First-principles data

r2SCAN-D4/SMD//B3LYP-D4 run on Zn-O cleavage step in wet etching of In, Ga, Zn or Sn oxide (e.g. IGZO or ITO) with aqueous H3PO4 (cluster model Zn(OH)(H2O)2-OSn(OH)3), 3 added explicit waters, c(etchant) = 1 mol/L, via initial addition of the new group to the metal (remark: this method missed its lab check; the change with temperature is unreliable; the metal has fewer neighbors than in many solids, so may react far more easily than its film; the metal may hold too few waters; ωB97M-V's barriers on metals are below measured ones; forms with a further bridge, which can be much lower, were left out) finished: log10 of the Eyring rate per bond in s⁻¹ (80 °C, 1 mol/L of etchant) = 10.9, log10 of the Eyring rate per bond in s⁻¹ (160 °C, 1 mol/L of etchant) = 11.2
r2SCAN-D4/SMD//B3LYP-D4 run on the aqueous cleavage of the In-N bond of [In(OH)3-NH2]⁻ (a cluster model of InN in an alkali) by H3PO4, 3 further explicit waters, etchant at 1 mol/L, a path on which the metal first binds the new group (remark: this method missed its lab check; the change with temperature is unreliable; the metal has fewer neighbors than in many solids, so may react far more easily than its film; the metal may hold too few waters; ωB97M-V's barriers on metals are below measured ones) finished: log10 of the Eyring rate per bond in s⁻¹ (80 °C, 1 mol/L of etchant) = 5.2, log10 of the Eyring rate per bond in s⁻¹ (160 °C, 1 mol/L of etchant) = 6.7